| Crystal | Symmetry | Case | Theory | Result |
|---|---|---|---|---|
| Sn2S3Se | R-3m, no. 166 | Bi substituting for Se, 1/4 substitution | GGA-PBEsol | lattice constant a 7.460 Å; lattice constant c 17.94 Å; mean distance from the doped site to its 3 nearest neighbours 3.091 Å; change in volume per atom 0.152 % |
| Al3GaO6 | R3, no. 146 | - | LDA | lattice constant a 4.785 Å; lattice constant c 12.99 Å |
| HgKAs | P6_3/mmc, no. 194 | Ga substituting for Hg, 1/8 substitution | r²SCAN | lattice constant a 4.553 Å; lattice constant c 9.946 Å; mean distance from the doped site to its 3 nearest neighbours 2.488 Å; change in volume per atom -0.432 % |
| ZnMg3O4 | Pmm2, no. 25 | F substituting for O (site 3 of 4), 1/16 substitution | GGA-PBEsol | lattice constant a 3.524 Å; lattice constant b 4.235 Å; lattice constant c 6.094 Å; mean distance from the doped site to its 5 nearest neighbours 2.198 Å; change in volume per atom 2.213 % |
| WTaS4 | P-6m2, no. 187 | Sb substituting for Ta, 1/4 substitution | PBE+D3(BJ) | lattice constant a 3.267 Å; lattice constant c 12.05 Å; mean distance from the doped site to its 6 nearest neighbours 2.597 Å; change in volume per atom 2.666 % |
| CuZrSi2 | P4/nmm, no. 129 | Al substituting for Si (8-fold site), 1/16 substitution | r²SCAN | lattice constant a 3.705 Å; lattice constant c 9.064 Å; mean distance from the doped site to its 8 nearest neighbours 2.766 Å; change in volume per atom 0.543 % |
| TiP2O7 | Pa-3, no. 205 | Si substituting for P, 1/8 substitution | GGA-PBEsol | lattice constant a 8.189 Å; mean distance from the doped site to its 4 nearest neighbours 1.615 Å; change in volume per atom 0.947 % |
| Ga8LiNa | C2/m, no. 12 | - | GGA-PBEsol | lattice constant a 11.87 Å; lattice constant b 4.195 Å; lattice constant c 8.117 Å; density 5.137 g/cm³; mean distance to the nearest neighbour 2.640 Å; β of the conventional cell 109.9 ° |
| Cu4LaCaGe4 | C2/m, no. 12 | - | GGA-PBE | lattice constant a 11.10 Å; lattice constant b 4.204 Å; lattice constant c 8.383 Å; density 6.626 g/cm³; mean distance to the nearest neighbour 2.611 Å; β of the conventional cell 112.0 ° |
| In2GaAs3 | P3m1 | - | GGA-PBE | lattice constant a 4.274 Å; lattice constant c 10.48 Å |
| Ga4TeSe2S | P3m1, no. 156 | Br substituting for Te, 1/4 substitution | PBE+D3(BJ) | lattice constant a 3.809 Å; lattice constant c 16.00 Å; change in volume per atom -0.978 % |
| NbKF6 | P4_2/mcm, no. 132 | Sn substituting for Nb, 1/4 substitution | GGA-PBE | lattice constant a 5.374 Å; lattice constant c 10.00 Å; mean distance from the doped site to its 6 nearest neighbours 2.003 Å; change in volume per atom 1.154 % |
| Al2CuCo | Cmmm, no. 65 | - | LDA | lattice constant a 4.918 Å; lattice constant b 8.388 Å; lattice constant c 7.940 Å |
| Bi2Sb4Se2Te7 | P1, no. 1 | Sn substituting for Bi (next to 2 Se and 4 Te), 1/4 substitution | GGA-PBEsol | lattice constant a 4.203 Å; lattice constant b 10.22 Å; lattice constant c 11.28 Å; mean distance from the doped site to its 6 nearest neighbours 3.046 Å; change in volume per atom -1.765 % |
| Zn3MgS4 | P3m1, no. 156 | As substituting for S (site 2 of 4), 6.25% As-doped | r²SCAN | lattice constant a 3.852 Å; lattice constant c 12.75 Å; mean distance from the doped site to its 4 nearest neighbours 2.416 Å; change in volume per atom 0.915 % |
| Sn3Pb3S5Se | Cm, no. 8 | Li substituting for Sn (next to 4 S and 2 Se), 16.7% Li-doped | r²SCAN | lattice constant a 13.78 Å; lattice constant b 4.201 Å; lattice constant c 11.86 Å; mean distance from the doped site to its 6 nearest neighbours 2.893 Å; change in volume per atom -5.475 % |